Computed values

cubic Ga<sub>7</sub>Ba<sub>8</sub> [P2<sub>1</sub>3, No. 198] / r²SCAN / formation energy: -0.47 eV per atom
Rb2SrV4O12 [P4/nbm] / r²SCAN / formation energy: -2.69 eV per atom
tetragonal Au<sub>3</sub>Cu<sub>2</sub>Ti [P4/mmm, No. 123] / r²SCAN / formation energy: -0.20 eV per atom
trigonal Ru<sub>2</sub>PtO<sub>6</sub> [P-3m1, No. 164] / r²SCAN / formation energy: -0.92 eV per atom
tetragonal Mg<sub>2</sub>ScY [P4/mmm, No. 123] / r²SCAN / formation energy: -0.06 eV per atom
MoNi5Pt6 [Immm] / r²SCAN / formation energy: -0.18 eV per atom
trigonal Pt<sub>4</sub>Pd<sub>7</sub>Ru [P-3m1, No. 164] / r²SCAN / formation energy: 0.00 eV per atom
monoclinic UInBr<sub>6</sub> [C2/m, No. 12] / r2SCAN+rVV10 / formation energy: -1.26 eV per atom
cubic ZnCuCoTi [F-43m, No. 216] / r²SCAN / formation energy: -0.21 eV per atom
monoclinic ReCaN<sub>3</sub> [C2/c, No. 15] / r²SCAN / formation energy: -0.70 eV per atom
Ba2CuZn3Ge4 [P-4m2] / r²SCAN / formation energy: -0.39 eV per atom
tetragonal ZnNi<sub>4</sub>Y<sub>2</sub>As<sub>3</sub> [P-4m2, No. 115] / r²SCAN / formation energy: -0.82 eV per atom
hexagonal Zn<sub>3</sub>Au<sub>2</sub>Y [P6/mmm, No. 191] / r²SCAN / formation energy: -0.54 eV per atom
tetragonal Al<sub>3</sub>Zr<sub>12</sub>Mg [P4/mmm, No. 123] / r²SCAN / formation energy: -0.22 eV per atom
monoclinic F1 Mo1 O4 P1 [C2/m] / r2SCAN+U / formation energy: -2.37 eV per atom
ScPt2Si3 [C2/m] / r²SCAN / formation energy: -0.79 eV per atom